According to HSE06, the sodium silver selenide NaAgSe (space group #216) has a heat of formation of -0.70 eV per atom.

At the r2SCAN level, VCrNi<sub>8</sub> intermetallic (space group #83) ((001) biaxial strain, ε = +1.2%) shows a volume per atom of 10.7 Å³/atom.

At the PBEsol level, YAuZnAl<sub>2</sub> intermetallic (space group #107) shows an elastic tensor component C<sub>33</sub> of 148.1 GPa, an elastic tensor component C<sub>44</sub> of 53.30 GPa, a ν<sub>H</sub> of 0.304, a v<sub>L</sub> (polycrystal) of 4.714 km/s, a polycrystalline transverse sound velocity of 2.503 km/s and a Debye temperature from elastic constants of 314.2 K.

At the LDA level, Cs1 H6 In1 Li1 Rb1 (space group #156) shows a calculated VBM–CBM gap of 1.15 eV.

At the PBEsol0 level, the scandium indium nitride ScIn<sub>2</sub>N<sub>3</sub> (space group #164) shows a calculated minimum vertical band gap of 2.847 eV.

According to PBEsol, Ag2 Cd1 S1 Se3 Si1 (space group #8) has a heat of formation of -0.35 eV per atom.

At the rVV10 level, Cl1 Cu2 H1 O1 (space group #99) shows a wavenumber of the lowest-lying optical phonon at the Brillouin zone centre (negative if imaginary) of -44.97 cm⁻¹.

According to r2SCAN, TiMnAu<sub>4</sub> intermetallic (space group #65) has a net magnetization of 0.79 μ_B/atom.